Computed values

Task: estimate the r2SCAN+rVV10 result for Y₂Te₃ [No. 12].
Answer: bulk modulus 37 GPa

Q: What does r2SCAN give for Sr₃MgAu₃ [No. 12]?
A: The states at the Fermi level is 0.47 per eV per atom.

Task: estimate the r2SCAN result for Sc₂SbAs [No. 194].
Answer: energy of formation -1.35 eV/atom

Task: estimate the r2SCAN result for DyNi₂Ga₃ [No. 191].
Answer: energy of formation -0.61 eV/atom

Q: What does r2SCAN give for YAgSi [No. 189]?
A: The mean Bader basin volume (Y) is 15.6 Å³, the mean Bader basin volume (Ag) is 21.0 Å³ and the mean Bader basin volume (Si) is 23.4 Å³.

Q: What does r2SCAN+U+rVV10 give for Tl₃MoBr₂Cl₆ [No. 2]?
A: The sizes of spin moments (with spin-orbit coupling, Mo) is 2.09 μB.

Q: What does r2SCAN give for Mg₂Sn₅ [No. 127]?
A: The density is 6.00 g/cm³.

Q: What does r2SCAN give for HfGa₃ [No. 139]?
A: The reflectance (450 nm) is 63 %, the reflectance (550 nm) is 62 %, the reflectance (633 nm) is 60 % and the reflectance (650 nm) is 60 %.

Q: What does HSE06 give for Mn3Ta2S8 [Pbam]?
A: The computed gap of one spin is 1.44 eV.

Q: What does r2SCAN give for GdPtSi [No. 109]?
A: The largest spin moment within a sphere is 7.09 μB and the best other order less best altermagnet is -6.2 meV per magnetic atom.

Task: estimate the r2SCAN+rVV10 result for Cs₄Rb₃KH₈ [No. 166].
Answer: electron mass (in the ab plane) 0.48 m_e and electron mass (along c) 0.61 m_e

Task: estimate the r2SCAN result for Ga₂(TeO₃)₃·3H₂O [No. 161].
Answer: mean electron mass 2.10 m_e

Task: estimate the r2SCAN+rVV10 result for C₉H₆O [No. 19].
Answer: elastic constant (C44) 4.2 GPa, elastic constant (C55) 2.4 GPa and elastic constant (C66) 1.6 GPa

Q: What does r2SCAN give for TbZnPO [No. 166]?
A: The electron mass (in the ab plane) is 0.71 m_e and the electron mass (along c) is 1.3 m_e.

Task: estimate the r2SCAN+rVV10 result for LaCu3Te3 [R-3].
Answer: mean Bader basin volume (La) 22.6 Å³, mean Bader basin volume (Cu) 15.8 Å³ and mean Bader basin volume (Te) 34.8 Å³

Q: What does r2SCAN+rVV10 give for PuOBr₂ [No. 71]?
A: The hole mass within layers is 2.4 m_e, the hole density of states mass is 10 m_e, the effective density of valence states at 300 K is 7.9e+20 per cm³, the distance to the next valence band of its spin is 0.00 eV and the distance to the valence top of the other spin is 0.89 eV.

Task: estimate the r2SCAN result for RaH₂ [No. 194].
Answer: volume 19.0 Å³/atom

Task: estimate the r2SCAN+U result for Na₄MnO₄ [No. 2].
Answer: energy above hull 27 meV/atom and density 2.93 g/cm³

Q: What does r2SCAN give for TmMoO₄Br [No. 2]?
A: The hole mass (along a) is 0.38 m_e.

Task: estimate the r2SCAN result for Zr₆RuIr [No. 139].
Answer: computed band gap with spin-orbit coupling 0.00 eV

Task: estimate the r2SCAN+rVV10 result for RbK₂Cu₂Cl₆ [No. 12].
Answer: volume 28.9 Å³/atom

Task: estimate the r2SCAN+rVV10 result for La₃P₂Te [No. 71].
Answer: resistivity times mean free path along worst axis 31.3 ×10⁻¹⁶ Ω m²

Q: What does r2SCAN give for Bi₂CdGeO₆ [No. 60]?
A: The distance to the next valence band is 0.00 eV.

Task: estimate the r2SCAN result for Ag₃CrS₄ [No. 121].
Answer: shear modulus 9.9 GPa, Young's modulus 28.3 GPa, Poisson ratio 0.42, density 4.80 g/cm³, hydrostatic bulk modulus 62.2 GPa and universal anisotropy index 0.02